DFT results

DFT (r2SCAN) predicts that Ru2Zr2Sc (Cmcm) has a reflectance (450 nm) of 48 %, a reflectance (550 nm) of 52 %, a reflectance (633 nm) of 55 % and a reflectance (650 nm) of 55 %.
DFT (r2SCAN) predicts that Al3Pt4Y2Si (P-4m2) has a reflectance (450 nm) of 46 %, a reflectance (550 nm) of 51 %, a reflectance (633 nm) of 61 % and a reflectance (650 nm) of 63 %.
DFT (r2SCAN) gives Pd5MgSi (P4/mmm) a reflectance (450 nm) of 58 %, a reflectance (550 nm) of 56 %, a reflectance (633 nm) of 58 % and a reflectance (650 nm) of 58 %.
DFT (r2SCAN) predicts that BiIn5Ca6 (Cmmm) has a reflectance (450 nm) of 55 %, a reflectance (550 nm) of 57 %, a reflectance (633 nm) of 65 % and a reflectance (650 nm) of 65 %.
DFT (r2SCAN) predicts that AlTiRh2 (Fm-3m) has a reflectance (450 nm) of 45 %, a reflectance (550 nm) of 44 %, a reflectance (633 nm) of 47 % and a reflectance (650 nm) of 47 %.
DFT (r2SCAN) predicts that PaIrAl5 (P4/mmm) has a reflectance (450 nm) of 53 %, a reflectance (550 nm) of 53 %, a reflectance (633 nm) of 58 % and a reflectance (650 nm) of 57 %.
DFT (r2SCAN) gives AlGa2Cu2Ba (Cmcm) a reflectance (450 nm) of 59 %, a reflectance (550 nm) of 58 %, a reflectance (633 nm) of 59 % and a reflectance (650 nm) of 60 %.
DFT (r2SCAN) predicts that Pt3RhSr2 (R-3m) has a reflectance (450 nm) of 53 %, a reflectance (550 nm) of 61 %, a reflectance (633 nm) of 65 % and a reflectance (650 nm) of 66 %.
DFT (r2SCAN) gives Sn2GaMg (P4/mmm) a reflectance (450 nm) of 82 %, a reflectance (550 nm) of 82 %, a reflectance (633 nm) of 85 % and a reflectance (650 nm) of 86 %.
DFT (r2SCAN) gives SrPd3In2 (P6/mmm) a reflectance (450 nm) of 47 %, a reflectance (550 nm) of 61 %, a reflectance (633 nm) of 65 % and a reflectance (650 nm) of 64 %.
r²SCAN+rVV10 predicts that PuCeAs2 (P4/mmm) has a reflectance (450 nm) of 34 %, a reflectance (550 nm) of 36 %, a reflectance (633 nm) of 37 % and a reflectance (650 nm) of 37 %.
DFT (r2SCAN) predicts that RuTbAsO (P4/nmm) has a reflectance (450 nm) of 40 %, a reflectance (550 nm) of 48 %, a reflectance (633 nm) of 44 % and a reflectance (650 nm) of 43 %.